{"formula": "H2S adsorbed on Pt(111), with a quarter layer of O in fcc hollows (2×2)", "case": "coverage 0.94 per nm², intact", "xc": "r2SCAN+rVV10", "substrate deformation energy E_def,sub [eV]": 0.10, "adsorbate preparation energy [eV]": 0.01, "adsorbate-surface interaction energy E_int at the adsorbed geometry [eV]": -1.36, "nonlocal correlation contribution to the adsorption energy (dispersion) [eV]": -0.27, "ΔZPVE upon adsorption [eV]": 0.10, "highest harmonic vibrational frequency of the adsorbate [cm⁻¹]": 2579}
{"formula": "the gas-phase reaction Al(iPr-amd)(C2H5)2 → Al(C2H5)2 + iPr-amd", "case": "iPr-amd: N,N'-diisopropylacetamidinate", "xc": "a collision-limit estimate on PBE0-D3(BJ) with Lindemann falloff", "remark": "not checked against measurements", "lg(k_upper / s⁻¹) at 300 °C, 100 Pa of N₂": -23.9}
{"formula": "gaseous HfHCl3⁺", "case": "doublet, cation of: trichlorohydridohafnium", "xc": "ωB97X-D3(BJ)", "minimum Cl atomic spin population (Hirshfeld)": 0.00, "maximum Hirshfeld net spin (α − β) at any one chlorine centre": 0.36}
{"formula": "nitrided SiO2 on 4H-SiC(11-20)", "case": "Si dangling bond (backed by two C and one N) (charge +1; 0.9 Å into the 4H-SiC from the interface; nearest its centre are Si at 0.0 Å, N at 1.7 Å and C at 1.8 Å) in a stack", "xc": "PBEsol on HSE06 geometries", "remark": "atoms' shifts narrowly missed their lab check; one small model of the interface", "defect-induced initial-state Si 2p binding-energy shift for one atom 3.1 Å from the defect center (higher-valued of 2 site types at that distance) [eV]": 0.62, "defect-induced Si 2p BE shift in the initial-state approximation (one atom, 3.3 Å from the defect center) [eV]": 0.60, "defect-induced C 1s core-level binding energy shift (initial-state approximation, mean of 3 atoms at 3.3 Å from the defect centre) [eV]": 0.57, "defect-induced N 1s BE shift in the initial-state approximation (one atom, 3.4 Å from the defect center) [eV]": 0.53, "defect-induced C 1s BE shift in the initial-state approximation (one atom, 3.6 Å from the defect center) [eV]": 0.46}
{"formula": "elementary step MoF₂* → MoF* + F* on β-Mo₂N(001) (Mo/N termination)", "xc": "harmonic transition-state theory on RPBE//rev-vdW-DF2", "log₁₀ of the forward rate constant kf (s⁻¹) at 200 °C": 8.4, "log₁₀ of the forward rate constant kf (s⁻¹) at 300 °C": 9.4, "log₁₀ of the forward rate constant kf (s⁻¹) at 400 °C": 10.0, "log10 of the reverse rate constant in s⁻¹ at 300 °C, per site at unit coverages": 8.2}
{"formula": "aqueous cleavage of the Si-O bond of Si(OH)3-OCH3 (a cluster model of deposited SiO2) by HF2⁻", "case": "plus 3 explicit H2O, etchant conc. 1 M, proceeding associatively", "xc": "r2SCAN-D4/SMD//B3LYP-D4", "remark": "this method missed its lab check", "relative free energy of the product complex (PC) at 25 °C, with the sum of the isolated reactants set to zero [kJ/mol]": -15.4}
{"formula": "AsCuPtS₂", "sg": "Cmc2₁", "case": "structure optimized with r2SCAN, axes chosen so that b > c > a", "xc": "PBEsol + Boltzmann transport with a constant mean free path", "remark": "not checked against measurements; its Fermi surface is small, so slight doping could change this greatly; it has a gap, or nearly one, in some functional, so may be no metal", "orbital magnetoresistance with the field perpendicular to the current (three-axis average, field × mean free path = 100 T nm) [%]": 1.8, "orbital magnetoresistance with the field perpendicular to the current (three-axis average, field × mean free path = 1000 T nm) [%]": 140, "orbital Δρ/ρ (B ∥ I, three-axis average, Bℓ = 100 T nm) [%]": 0.061, "orbital Δρ/ρ (B ∥ I, three-axis average, Bℓ = 1000 T nm) [%]": 1.1}
{"formula": "initially clean GaAs(110) after adsorption of 8.9 Cl atoms per nm²", "case": "reaction Cl(g) → Cl(surface), in-plane supercell area: 1.35 nm2", "xc": "HSE06//r2SCAN+rVV10", "remark": "r2SCAN+rVV10 missed its lab check on metals; a rebuilt layer, which a real surface needn't reach", "mean energy of reaction for building up this coverage from zero [eV]": -2.89}